Computed values

[BEEF-vdW] Na₂CaCl₄ in No. 65: formation energy = -2.23 eV atom⁻¹
[r²SCAN] CsSiS₃ in No. 2: calculated band gap = 2.63 eV
[r²SCAN] Pt2P3N in P21, -3% uniaxial strain along [010]: V/N = 14.0 Å3/atom
[HSE06] HfIrGe in No. 187: bulk elastic modulus = 205 GPa
[PET-OMat-S (machine-learned potential)] K₂Na₂Cd₄BiAs₃ in No. 107: V/N = 28.6 Å3/atom
[r2SCAN+D3(BJ)] MgAg₂SiS₄ in No. 121, at 4 GPa (remark: without LO-TO splitting): top zone-centre optical mode = 541 cm⁻¹
[r²SCAN] MgCdZn2S4 in I-42m, +1.5% uniaxial strain along [110], other dimensions held (remark: without LO-TO splitting): top zone-centre optical mode = 362 cm⁻¹
[HSE06] MgScRh₄ in No. 216: calculated band gap = 0.00 eV
[HSE06+BSE] AlN in No. 225, -3.6% biaxial strain in the (001) plane: n(589 nm) with excitonic effects = 2.344 [lab value: unstrained AlN (P63mc): refractive index 2.15 (infrared)]
[LDA] Nb₂CrMn in No. 225, on the lattice of Nb2CrRu: electronic density of states near the Fermi level (within about 0.2 eV) = 0.801 states/eV per atom, largest atomic spin magnetic moment = 0.000 μ_B
[rev-vdW-DF2] antiperovskite Mn4N in Pm-3m: magnetic moment = 2.29 μB/atom [lab value: saturation moment per atom 0.228 μB (fcc)]
[r2SCAN+D3(BJ)-ATM] ScPd₄InGa₂ in No. 123: calculated band gap = 0.00 eV
[r2SCAN+SOC] Mg4ZnCd3Al4 in P-43m: formation energy = 0.06 eV atom⁻¹
[vdW-DF-C09] GaSBr in C2/m: V/N = 24.9 Å3/atom
[PET-MAD-S 1.6 (machine-learned potential)] TiNbMoP₃ in No. 146: bulk elastic modulus = 164 GPa
[r²SCAN] CoSb2-type IrN₂, -2.4% biaxial strain in the (010) plane: lowest q = 0 optical phonon frequency ν_opt (minus sign if imaginary) = 183.6 cm⁻¹
[r2SCAN+rVV10] MoRu₂Ni in No. 123: V/N = 13.1 Å3/atom
[r²SCAN] scheelite-type HfSiO₄ in No. 88, +2.4% biaxial strain in the (110) plane: c-axis length = 10.71 Å, ρ_calc = 7.471 g/cc, mean nearest-neighbor separation = 1.732 Å, shortest bond length from Si to its first coordination sphere = 1.652 Å, longest center-to-vertex distance in the Si coordination polyhedron = 1.666 Å, relative change in the (110) interplanar spacing = -1.557 % [lab value: unstrained HfSiO4 (scheelite type, I41/a): a = 4.719, c = 10.433 Å, density 7.76 g/cm³]
[r²SCAN] Li2Ga2Se3Te in C2, +1% biaxial strain in the (010) plane: ΔE vs. the undeformed cell = 0.874 meV atom⁻¹, mean biaxial stress (tension positive) = 0.553 GPa
[r²SCAN] Cd₄MgSeTe₄ in No. 160: average electron effective mass = 0.13 m_e
[PET-OMAD-S (machine-learned potential)] In₂Ga₃N₅ in No. 160: Hill-averaged shear modulus GH = 71.20 GPa, Young's modulus (Voigt–Reuss–Hill average) = 185.1 GPa, elastic stiffness coefficient c11 = 261.1 GPa, elastic stiffness coefficient c12 = 100.3 GPa, elastic stiffness coefficient c13 = 85.96 GPa, elastic stiffness coefficient c33 = 321.9 GPa
[HSE06] KMgPCl6 in P312, +3.6% biaxial strain in the (10-10) plane: calculated band gap = 4.13 eV
[r²SCAN] AgHg₂BSe₄ in No. 82, +1.6% biaxial strain in the (001) plane, other dimensions held (remark: without LO-TO splitting): top zone-centre optical mode = 509 cm⁻¹
[PET-OMat-S (machine-learned potential)] Sc2Zr2CoNiZn2 in I4mm, at 8 GPa: lowest q = 0 optical phonon frequency ν_opt (minus sign if imaginary) = 95.41 cm⁻¹
[B3PW91] Cd₅HgS₄Se₂ in No. 156: calculated band gap = 1.71 eV
[PBEsol] Cs₂AgRhCl₆ in No. 164, -2% biaxial strain in the (10-10) plane: lowest q = 0 optical phonon frequency ν_opt (minus sign if imaginary) = 40.52 cm⁻¹, direction-averaged optical dielectric constant = 3.560, mean long-wavelength refractive index = 1.887
[r²SCAN] Ti₂Ru₆B in No. 225: calculated band gap = 0.00 eV
[r²SCAN] Nb₃Sb in No. 223, at 8 GPa: calculated band gap = 0.00 eV [lab value: Nb3Sb (A15, Pm-3n) at ambient pressure: band gap 0 eV (a metal, no gap)]
[N12] Ti₃NbIr₂ in No. 65: formation energy = -0.65 eV atom⁻¹
[PET-MAD-S 1.6 (machine-learned potential)] NbTaMo₄ in No. 65: Hill-averaged shear modulus GH = 88.97 GPa, Young's modulus (Voigt–Reuss–Hill average) = 228.1 GPa, Voigt-Reuss-Hill Poisson ratio ν_VRH = 0.282, longitudinal acoustic velocity (polycrystalline average) = 5.141 km/s, polycrystalline shear wave velocity = 2.834 km/s, θD from the mean sound velocity = 369.9 K
[HSE06] SrMg₂In in No. 216: formation energy = -0.19 eV atom⁻¹
[r²SCAN] La₄N₂Se₃ in No. 15: lowest q = 0 optical phonon frequency ν_opt (minus sign if imaginary) = 69.02 cm⁻¹